Simulation summary

Er4 O12 Zr3 (space group No. 2), Cr dopant on a Zr site by the study of a defect in HSE06 (with r²SCAN's lattice and size correction) (remark: 4f levels left out) → donor ionisation energy EC − ED calculated with HSE06 4.71 eV, HSE06 acceptor ionisation energy of the defect, measured from the top of the valence band 1.99 eV, depth of the deepest CTL from the closest band edge (HSE06 hybrid functional) 1.99 eV
luzonite Ga3AlAs4 (space group P-43m), Ru on Al's site by the study of a defect in HSE06 (with r²SCAN's lattice and size correction) → donor ionisation energy EC − ED calculated with HSE06 0.96 eV, HSE06 acceptor ionisation energy of the defect, measured from the top of the valence band 1.23 eV, depth of the deepest CTL from the closest band edge (HSE06 hybrid functional) 0.70 eV